* Hf2V3Ru (space group R-3m): r²SCAN ε2^inter(3 eV) 17, ε2^inter(5 eV) 8.9
* KNaAl2Br8 (space group R-3): HSE computed bandgap 5.52 eV